According to r²SCAN, P substituting for Mo at the coincidence interface of tetragonal MoSi2(110) with Si-terminated 3C-SiC(111) (one solute atom per 0.71 nm², matched at 4:9 surface cells, rotated by 0.1°, SiC strained by -2% and -2.3%) (remark: not checked against measurements; an idealized interface, with no sites tried inside the SiC; includes a transfer of charge that parted faces wouldn't have) has a ΔE_seg (substitutional site in bulk MoSi2 → SiC fracture surface, < 0 if bound) of -6.51 eV.
At the r²SCAN level, the As-for-Si substitution at the coincidence interface of O-terminated α-quartz SiO2(0001) on tetragonal MoSi2(110) (solute coverage 1 atom per 1.59 nm², 9:7 coincidence cell, 19° rotation, SiO2 strained 4.4% and 4%) (remark: not checked against measurements; an idealized interface, with no sites tried inside the SiO2; the partner has distorted; the conductor would break within itself first; the fracture surfaces are metastable; the bare oxygen-rich face may have a lower form) shows a fracture-surface segregation energy of a substitutional solute relative to bulk MoSi2, solute on the MoSi2 side (negative if bound) of -2.54 eV.